With r2SCAN+rVV10, we obtain for amorphous boron-nitrogen-hydrogen (40 at.% B, 29 at.% N and 31 at.% H, 2.009 g/cm3) (remark: a learned potential made the glass) an optical dielectric constant of 4.00 and a static relative permittivity of 5.95.
Calculations on amorphous Se₀.₅₇Ge₀.₂₆Sb₀.₁₇ with r2SCAN+rVV10 (remark: a learned potential made the glass) yield an optical dielectric constant of 9.75 and a static relative permittivity of 20.0.
Calculations on amorphous silicon yttrium aluminum oxynitride (Y/(Si+Y+Al) = 0.3, Al/(Si+Y+Al) = 0.21, N/(N+O) = 0.32) with r2SCAN+rVV10 (remark: a learned potential made the glass) yield an optical dielectric constant of 3.45 and a static relative permittivity of 10.7.
With r2SCAN+rVV10, we obtain for amorphous Ti85Ba10Zr5 oxide (remark: a learned potential made the glass) an optical dielectric constant of 5.17 and a static relative permittivity of 27.9.
Calculations on amorphous In₀.₇₂Mg₀.₂₈O₁.₃₆ with r2SCAN+rVV10 (remark: a learned potential made the glass) yield an optical dielectric constant of 4.14 and a static relative permittivity of 14.8.
Calculations on melt-quenched amorphous Sn22.8Zn12.5Al2.7O62 with r2SCAN+rVV10 (remark: a learned potential made the glass) yield an optical dielectric constant of 4.18 and a static relative permittivity of 14.4.
With r2SCAN+rVV10, we obtain for amorphous La83Hf17 oxide (remark: a learned potential made the glass) an optical dielectric constant of 4.39 and a static relative permittivity of 27.1.
With r2SCAN+rVV10, we obtain for amorphous Se₀.₄₈As₀.₃₉Te₀.₁₃ (remark: a learned potential made the glass) an optical dielectric constant of 9.87 and a static relative permittivity of 14.6.
Calculations on amorphous Zn₀.₄₉Ge₀.₂₂Hf₀.₁₇Sn₀.₁₂O₁.₅₁ with r2SCAN+rVV10 (remark: a learned potential made the glass) yield an optical dielectric constant of 3.90 and a static relative permittivity of 13.8.
Calculations on amorphous In91Hf9 oxide with r2SCAN+rVV10 (remark: a learned potential made the glass) yield an optical dielectric constant of 4.52 and a static relative permittivity of 18.5.
With r2SCAN+rVV10, we obtain for amorphous Al₀.₇₁P₀.₂₉O₁.₇₉ (remark: a learned potential made the glass) an optical dielectric constant of 2.55 and a static relative permittivity of 6.41.
Calculations on amorphous silicon magnesium oxynitride (Mg/(Si+Mg) = 0.21, N/(N+O) = 0.16) with r2SCAN+rVV10 (remark: a learned potential made the glass) yield an optical dielectric constant of 2.56 and a static relative permittivity of 5.53.